Task: estimate the HSE06 hybrid DFT result for Se on Si's site next to interstitial Cl in diamond cubic Si (Fd-3m).
Answer: pair binding energy for Fermi level at the valence band maximum (energy cost of separating the pair) 0.13 eV, pair binding energy for Fermi level in the middle of the gap (energy cost of separating the pair) 1.24 eV, pair binding energy for Fermi level at the conduction band minimum (energy cost of separating the pair) 1.57 eV and pair binding energy for neutral defects (energy cost of separating the pair) 1.57 eV

Q: What does r2SCAN with HSE06 band edges give for the In_{Sn} defect in ordered AgSn0.5Ge0.5S2 (Pmn21)?
A: The ZPL position for electron capture by a center of charge 0 is 1.25 eV, the Franck–Condon shift for electron capture at charge 0 is 0.39 eV, the average phonon energy ⟨ħω⟩ for electron trapping at a defect of charge 0 is 22 meV, the lower limit of the Huang-Rhys parameter for electron capture at q = 0 is 17.5, the classical electron capture barrier ΔEb (initial charge 0) is 0.49 eV and the emission peak energy for radiative electron capture in charge state 0 is 0.87 eV.